DFT results

Ag16Ca6N (Im-3m), neutral V_Ag (6-fold site), supercell of 46 atoms by HSE => density of states within about 0.4 eV of the Fermi level 0.311 states/eV per atom
Al4AuPt (P4/mmm) by HSE => density of states within about 0.4 eV of the Fermi level 0.303 states/eV per atom
4H(a)-TaSe2, W_Ta (site 2 of 3), 1 of 16 replaced by HISS (remark: doubtful: the cells may differ in a second way, such as a distortion that only some of them made, so their differences needn't come from the stated change) => density of states within about 0.4 eV of the Fermi level 0.459 states/eV per atom
NiV7 (Im-3m), Co_Ni, 1 of 4 replaced by HSE => density of states within about 0.4 eV of the Fermi level 0.891 states/eV per atom
Ga3ZnIr4Ca2 (P-4m2), neutral Ir_Zn, supercell of 40 atoms by vdW-DF-cx => density of states within about 0.4 eV of the Fermi level 0.487 states/eV per atom
Sn3Ta2S2Se8 (P3m1) by SCAN+rVV10 => density of states within about 0.4 eV of the Fermi level 0.297 states/eV per atom
ZrTi2Ni4Si4 (Immm) by GGA-PBEsol => density of states within about 0.4 eV of the Fermi level 0.523 states/eV per atom, energy of mixing from Ti3Ni4Si4 and Zr3Ni4Si4 in the Immm structure -24.09 meV/atom
Nb4GeSe8 (P-1), neutral Ge_Nb (site 1 of 2), supercell of 26 atoms by mBEEF => density of states within about 0.4 eV of the Fermi level 0.391 states/eV per atom
Sn4CuAu2Co (P2/m) by optB88-vdW => density of states within about 0.4 eV of the Fermi level 0.496 states/eV per atom
AuPd (Pmma), neutral Pd_Au, supercell of 32 atoms by GGA-PBEsol => density of states within about 0.4 eV of the Fermi level 1.036 states/eV per atom
Nb2NiS4 (P-1) by WC => density of states within about 0.4 eV of the Fermi level 0.673 states/eV per atom
Ag3Pd12Rh (P4/mmm) by r²SCAN (remark: doubtful) => density of states within about 0.4 eV of the Fermi level 0.970 states/eV per atom, spin polarisation near the Fermi level -27.46 %